According to HSE06, wz-Ga0.75Sc0.25N with a cation-site In concentration of 2.08% (fully relaxed, single Ga35Sc12InN48 SQS) (remark: the same calculation in r2SCAN+rVV10 missed its lab check) has an εxx^∞ (x ⊥ c) of 5.33 and an εzz^∞ (z ∥ c) of 5.47.

At the harmonic transition-state theory on rev-vdW-DF2 level, adsorbed H2O + adsorbed I → adsorbed HI + adsorbed OH on Si-terminated TaSi2(10-12) (remark: this method missed its lab check on barriers) shows a log10 of the backward rate constant in site⁻¹ s⁻¹ at 300 °C and unit coverages of 10.6.

According to ωB97M-V//r2SCAN+rVV10, the etch reaction SrF2(s) + Hacnac(g) → SrF(acnac)(g) + HF(g) (acnac = 4-iminopent-2-en-2-olate) of SrF2 bulk phase [Fm-3m] (remark: only r2SCAN+rVV10 has a lab check's verdict) has an overall reaction energy per atom removed of 4.52 eV.

According to rev-vdW-DF2, Cu(hfac)(vtms) adsorbed on Al-terminated θ-CuAl2(001) (hfac: hexafluoroacetylacetonate, vtms: vinyltrimethylsilane, SiC5H12) has a Cu–O bond length in the adsorbate of 2.06 Å, a length of the longest O-C bond within the adsorbed species of 1.44 Å and a length of the longest C-F bond within the adsorbed species of 1.37 Å.

At the r2SCAN+rVV10 level, Ru(EtCp)2 adsorbed on β-Si3N4(0001) with 6.0 NH2 and 6.0 NH per nm² (molecular adsorption, coverage 0.67 nm⁻²) shows a total Bader charge summed over the adsorbate atoms, net of nuclear charge of -0.01 e and an adsorption-induced vacuum level shift of 0.05 eV.

According to r2SCAN, a substitutional tin impurity at the hafnium site in monoclinic hafnia (charge -2, atom: O with 2 Hf at 1.98 to 2.07 Å and 1 Sn at 2.16 Å, 2.2 Å from the defect) has a ground-state Bader charge of O of -1.29 e and a change in O Bader charge relative to the perfect crystal of 0.00 e.

According to HSE06+rVV10 on r2SCAN+rVV10 geometries, a single Ni atom on free-standing graphene with a V_C monovacancy, 4% biaxial tensile strain (remark: not checked against measurements; leaving the opening costs more) has an out-of-plane migration barrier through the layer from the landing site of 1.15 eV.

At the LAK on r2SCAN geometries level, an In atom (neighbours O at 2.08, 2.09, 2.23, 2.23 and 2.25 Å; nearest metal Zn at 3.08 Å; 2.18 Å from the defect) at an O vacancy (charge +1; the missing O was bonded to 1 In and 2 Ga; nearest metals Ga at 1.7 Å, In at 2.2 Å, Ga at 2.5 Å, Zn at 3.0 Å and Ga at 3.5 Å) in reduced-density amorphous InGaZnO4 (ρ = 5.53 g cm⁻³) (remark: not checked against measurements; a learned potential made the glass; it may ionize in a larger cell; the isotropic part lacks core polarization; this form is never the stable one in HSE06) shows an isotropic hyperfine interaction with the indium-115 nucleus of 539 MHz, a ¹¹⁵In hyperfine coupling tensor principal component (smallest in magnitude) of 511 MHz, an intermediate-magnitude principal value of the ¹¹⁵In hyperfine tensor of 513 MHz and a ¹¹⁵In A-tensor principal value (largest by absolute value) of 594 MHz.

According to HISS, an O vacancy in amorphous In-Ga oxide (In:Ga = 2:1) (mean over sites) (remark: a learned potential made the glass; leaves out levels buried in the valence band, so may be too shallow; some of its traps are shallow in r2SCAN, and may ionise in a larger cell) has a filled KS defect level referenced to the conduction-band minimum, charge 0 of -1.47 eV.

At the PBEsol on HSE06 geometries level, F on O's site next to Mg on In's site in bixbyite In2O3 [Ia-3] (charge +1, spin 1/2, on the In site with 6 O at a mean 2.18 Å, about C1 symmetry) shows a total fluorine spin population of 0.00 electrons, a total indium spin population of -0.02 electrons, a total magnesium spin population of 0.00 electrons and a total oxygen spin population of 1.02 electrons.

According to rev-vdW-DF2, MeOH adsorbed on TiN(111), with a full layer of O in the places of the next N, and H on one O in three (molecular adsorption, coverage 1.08 nm⁻²) (remark: not checked against measurements; an idealized termination) has a binding energy to the surface (negative if bound) of -0.68 eV.

At the DD-PBE0 on HSE06 geometries level, Al on Si's site next to interstitial H in α-quartz SiO2 [P3221] (charge -1, spin 1/2, about C1 symmetry, nucleus: H with 6 O at 2.24 to 2.48 Å, 1 Al at 2.44 Å and 1 Si at 2.53 Å, part of the defect and with the most spin) (remark: this charge is never the stable one) shows a ¹H Fermi contact coupling of 1444 MHz, an axial component b of the ¹H hyperfine tensor (with A∥ = a + 2b) of 2.21 MHz and a N↑ − N↓ in the atom's Voronoi cell of 0.840 electrons.

At the RPBE//rev-vdW-DF2 level, CCHCHC adsorbed on the Ir(111) surface (remark: the same calculation in rev-vdW-DF2 missed its lab check) shows a reaction energy of formation from gaseous CH4 and gaseous H2 of 5.19 eV.

At the PBE0-D3(BJ)/SMD//B3LYP-D4 level, the reaction of HF2⁻(aq) with the silicon nitride model cage Si4(NH)6 that breaks the Si–N bond of SiF-NH at one corner (remaining corners terminated with H) (3 extra explicit H2O, [etchant] = 1 M, associative pathway) (remark: this method missed its lab check) shows a free energy of the pre-reaction complex with respect to the isolated reactants at 25 °C of 22.4 kJ/mol, a relative Gibbs energy of TS1 (Si-F bond forming and H transfer, 25 °C, separated reactants taken as zero) of 39.9 kJ/mol, a ΔG(INT1, adduct) at 25 °C relative to separated reactants of -22.8 kJ/mol, a ΔG(IM2) relative to isolated reactants (adduct, T = 25 °C) of -25.2 kJ/mol, a Gibbs free energy of TS2 (Si–N bond cleavage) relative to the separated reactants at 25 °C of -19.3 kJ/mol and a free energy of the product complex with respect to the isolated reactants at 25 °C of -93.1 kJ/mol.

At the r2SCAN level, a Zn atom (bonded to 4 O; 3.40 Å from the defect) at an O vacancy holding one H (charge +1; as H on metal; the missing O was bonded to 1 Ga and 3 Zn; nearest metals Ga at 1.7 Å, Zn at 1.9 Å, Zn at 2.5 Å, Zn at 2.6 Å and Zn at 3.2 Å) in amorphous phase of In-Ga-Zn-O with 1:1:4 cation stoichiometry (remark: such values missed their lab check; a learned potential made the glass; includes a lasting rearrangement of the glass) shows a C_Q(⁶⁷Zn) of 18.4 MHz and a ηQ of 0.77.

According to CCSD(T)//ωB97X-D3(BJ), dissociative electron attachment to gas-phase MoO2ClI yielding O⁻ and MoOClI (remark: not checked against measurements; some of this molecule's thresholds have a large triples correction) has an Eth (thermochemical, 0 K) of 4.75 eV.

According to transition-state theory on rev-vdW-DF2//r2SCAN+rVV10, the reaction MoO2Cl2 → MoO2Cl2* (between the inhibitors) at a full inhibitor layer of acetylacetone (enol) (bound by Hacac → C5H7O2* + ½ H2; 2.7 per nm²) on W (110), bare (surface cell area 1.48 nm², p = 10 Pa) (remark: not checked against measurements; from a constrained structure, not a true saddle; the top may be a constrained point on the way into the layer; with estimated vibrations) has a log10 k_fwd (k_fwd in s⁻¹, adsorbed reactant) at 400 °C of 8.0.

At the PBEsol on rescaled r2SCAN geometries level, a free-standing 0.75 nm thick (100) film of RuAl (ruthenium aluminide) [#221] (5 atomic layers thick, Al-terminated top and bottom, current in the [011] direction at 300 K) (remark: not checked against measurements) shows a Sharvin conductance per unit width of 4.66 G₀/nm, a conductance per unit cross-section in the ballistic limit of 0.485 ×10¹⁵ S/m², a ballistic G/A as a fraction of the bulk value of 0.354 and a conductivity relative to bulk at the same constant relaxation time of 0.452.

According to r2SCAN, the gallium-hydrogen pair (Ga(Si)–H(i)) in zinc blende SiGe (an ordered alloy, charge 0, Cs symmetry, further mode above the host's phonon bands: the only one, largest on a Si with 4 Ge as neighbours) has a harmonic frequency of 431 cm-1.

At the rev-vdW-DF2 level, RhI3 adsorbed on Rh(111) shows a shortest rhodium-rhodium bond from adsorbate to surface of 2.64 Å, a minimum adsorbate–surface I–Rh distance of 2.65 Å and a length of the longest Rh-I bond within the adsorbed species of 2.69 Å.

At the r2SCAN level, wurtzite-phase ZnO in which selenium occupies 8.33% of the anion positions (fully relaxed Zn48O44Se4 supercell, single-domain) (remark: not checked against measurements) shows a piezoelectric tensor element e33 of 1.20 C/m², a piezoelectric tensor element e31 of -0.56 C/m², a piezoelectric tensor element e15 of -0.46 C/m² and an e31,f of -1.13 C/m².

According to transition-state theory on r2SCAN+rVV10, the reaction Si-F + HBr → Si-Br + HF of one molecule with one Si-F bond in FSG (SiOF) with 7 at.% F (modeled as Si36F8O68) (cleavage of one 1.59 Å bond chosen for a low-lying transition state, between an attacked Si bonded to 1 F and 3 O and a leaving F bonded to 1 Si) (remark: not checked against measurements; the glass is a bond-switching model; no tunnelling or back reaction) has a log10(A/s⁻¹) at 25 °C (ZPE term included in A) of 12.2, a log10 of the reaction rate constant k in s⁻¹ at 400 °C, starting from the molecular precursor state beside the bond of -0.5, a log10 of the rate in s⁻¹, normalized per bond, at the equilibrium gas loading for 1 bar and 400 °C of -5.6, a log10(A/s⁻¹) at 400 °C (ZPE term included in A) of 11.9, a log10 of the reaction rate constant k in s⁻¹ at 900 °C, starting from the molecular precursor state beside the bond of 4.7 and a log10 of the rate in s⁻¹, normalized per bond, at the equilibrium gas loading for 1 bar and 900 °C of -0.9.

At the LAK on r2SCAN geometries level, a Zn atom (bonded to 4 O; 3.03 Å from the defect) at interstitial H (charge +1; as a hydroxyl; nearest metals Zn at 2.3 Å, Zn at 2.4 Å, In at 2.4 Å, Zn at 2.4 Å and In at 2.8 Å) in amorphous indium zinc oxide with an atomic In:Zn ratio of 1:2 (remark: such values missed their lab check; a learned potential made the glass; the sign means little, as η is near 1) shows a C_Q(⁶⁷Zn) of 23.4 MHz.

According to ωB97X-D3(BJ), gaseous ZnF(OH)⁻ (doublet, anion of: fluoro(hydroxo)zinc) has a distance between Zn and F of 1.899 Å, a distance between Zn and O of 1.906 Å and a ∠F–Zn–O of 115 deg.

At the PW6B95-D3(BJ)//ωB97X-D3(BJ) level, the gas-phase silylation Ir(MeCp)(cod) + SiH4 → Ir(SiH3)(cod) + MeCpH (MeCpH: 1-methylcyclopentadiene, cod: 1,5-cyclooctadiene) (remark: not checked against measurements) shows a heat of reaction ΔH at 298 K of 197.6 kJ/mol.

At the CCSD(T)//PBE0-D3(BJ) level, the gas-phase reaction B(iPr)3 → BH(iPr)2 + propene (remark: the same calculation in ωB97M-V missed its lab check) shows a ΔH‡ (298 K), one step of 130.5 kJ/mol.

At the LC-ωPBE-D3(BJ)/SMD//B3LYP-D4 level, the reaction of the F⁻ anion with In(OH)F(H2O)–OIn(OH)2(H2O) (model compound for In2O3) that cleaves the In–O linkage in water (3 extra explicit H2O, [etchant] = 1 M, incoming ligand coordinates to the metal first) (remark: this method missed its lab check; the change with temperature is unreliable; rough, as its top isn't a saddle; the metal has fewer neighbors than in many solids, so may react far more easily than its film; the metal may hold too few waters; ωB97M-V's barriers on metals are below measured ones; forms with a further bridge, which can be much lower, were left out) shows a log10(k_Eyring/s⁻¹) per bond at 80 °C with 1 mol/L etchant of 8.0.

At the r2SCAN level, an N dangling bond (backed by three Ga) with added H near the interface of Al2SiO5 on GaN(0001) (1.2 Å inside GaN from interface 2, Al2SiO5/GaN on the (000-1) N face) (remark: one site in one model; a lower structure may be missing; not checked against measurements) shows a ΔE_rxn for passivation at EF = (EC + EV)/2 of GaN (molecular H2 reservoir, negative = exothermic) of -2.13 eV.

According to HSE06, a substitutional gold impurity at the aluminum site in AlN (aluminum nitride) has a highest stable charge state of 1 e and a q_min (lowest stable charge state) of -2 e.

At the RPBE + a Boltzmann size-effect model level, MAX-phase V2GaC (orientation-averaged, single crystal, diffuse surface scattering (p = 0)) (remark: not checked against measurements; its bulk resistivity comes from a calculation that missed its lab check) shows an electrical resistivity as a 5 nm thin film at 295 K of 36.8 micro-ohm cm, an electrical resistivity as a 10 nm thin film at 295 K of 30.1 micro-ohm cm, an electrical resistivity as a 20 nm thin film at 295 K of 26.7 micro-ohm cm and an electrical resistivity as a 50 nm thin film at 295 K of 24.9 micro-ohm cm.

At the RPBE ΔSCF on r2SCAN+rVV10 geometries level, a surface Mo atom (bonded to 10 Mo, and to C and O of the adsorbate; 0.1 Å above the adsorbate-free surface's top heavy atom) beside intact adsorbed acetic acid on bare (110)-oriented molybdenum surface (adsorption density 0.89 nm⁻²) shows a Mo 3d5/2 binding energy (referenced to the Fermi level, calibrated to one measured line) of 227.78 eV and a Mo 3d5/2 binding energy shift relative to the substrate peak of -0.12 eV.

At the ωB97M-V//ωB97X-D3(BJ) level, the gas-phase dissociation IrCp(CO)(N2)⁺ → IrCp(CO)⁺ + N2 (remark: not checked against measurements) shows a dissociation energy (T = 0 K) of 1.21 eV.